DFT-HSE06 run on Mg2Cd4S3Se3 (#156), at 4.5 GPa finished: calculated VBM–CBM gap = 2.2 eV